Computed values

Within SevenNet-l3i5 (machine-learned potential), the (110) surface of W2MoGe2Si4 in I4mm (4.6 Å film) is found to have an E$_{surf}$ of 1.17 J/m².
The (100) surface of BaMg$_{2}$Sn$_{2}$ in P4/nmm, tetragonal (7.3 Å slab) was studied in r2SCAN+rVV10, where its E$_{surf}$ equals 0.86 J/m².